Simulation summary

tungsten oxide (WO3) (#221), Mn substituting for W, 1 in 8 by r²SCAN+rVV10 (remark: doubtful: the cell isn't fully relaxed) -> computed largest energy gap near the Fermi level 0.381 eV, computed HOMO-LUMO energy gap ΔEHL 0.000 eV [experiment: undoped WO3 (monoclinic): band gap 2.6 eV (approximate value)]
In4GaP5 (I-4), neutral In vacancy, 30-atom cell by DFT-HSE06 -> computed largest energy gap near the Fermi level 0.701 eV, computed HOMO-LUMO energy gap ΔEHL 0.418 eV, total spin magnetic moment of the cell 3 μ_B, maximum local spin moment 0.438 μ_B [experiment: undoped Ga0.2In0.8P (alloy, F-43m): band gap 1.54 eV (single crystal, 300 K, direct, absorption)]
beryllium zinc selenide (BeZnSe2) (#115), S substituting for Se, 1 in 16 by DFT-HSE06 -> computed largest energy gap near the Fermi level 3.531 eV, computed HOMO-LUMO energy gap ΔEHL 3.531 eV
Mg3Zn5S5Se3 (#156) by M11 -> computed largest energy gap near the Fermi level 7.455 eV, computed HOMO-LUMO energy gap ΔEHL 7.455 eV
RaPdO2 (Cmcm), Se substituting for O, 1 in 16 by DFT-HSE06 -> computed largest energy gap near the Fermi level 2.232 eV, computed HOMO-LUMO energy gap ΔEHL 2.232 eV
HfSiC2 (#186) by TASK -> computed largest energy gap near the Fermi level 1.614 eV, computed HOMO-LUMO energy gap ΔEHL 1.614 eV
Ge4STe3 (Cm) by DFT-HSE06 -> computed largest energy gap near the Fermi level 0.507 eV, computed HOMO-LUMO energy gap ΔEHL 0.507 eV
potassium yttrium indium chloride (KYIn2Cl6) (#146), Zr substituting for Y, 1 in 4 by DFT (LDA) -> computed largest energy gap near the Fermi level 2.922 eV, computed HOMO-LUMO energy gap ΔEHL 0.000 eV
AgNCO (P21/m) by HSE06+D3(BJ) -> computed largest energy gap near the Fermi level 3.309 eV, computed HOMO-LUMO energy gap ΔEHL 3.309 eV
Cd7S3SeTe3 (#8) by B3LYP -> computed largest energy gap near the Fermi level 0.984 eV, computed HOMO-LUMO energy gap ΔEHL 0.984 eV
rubidium thallium indium iodide (Rb2TlInI4) (#10), Br substituting for I (next to 2 In, 3 Rb and 1 Tl), 1 in 16 by B3PW91 -> computed largest energy gap near the Fermi level 3.830 eV, computed HOMO-LUMO energy gap ΔEHL 3.830 eV
SnB4O7 (Pmn21), Ga substituting for B (site 1 of 2), 1 in 16 by DFT-PBEsol (remark: doubtful: the cell isn't fully relaxed) -> computed largest energy gap near the Fermi level 3.482 eV, computed HOMO-LUMO energy gap ΔEHL 3.482 eV